Ru [P63/mmc], O-P pair (interstitial O and P on Ru's site), 96-site supercell, 1.67 Å apart, sharing no host neighbours, O beside 4 Ru; DFT (r2SCAN); displacement of P from the ideal lattice site: 0.62 Å